Computed values

Crystal & Case & Functional & Distance from Al to P (the 4 nearest P) [Å] & Stretching force constant between Al and P (the 4 nearest P) [eV/Å²] \\
\hline
zinc-blende indium monophosphide & In-site Al ($\mathrm{Al_{In}}$), electrically neutral & HSE06 hybrid DFT & 2.41 & 5.2 \\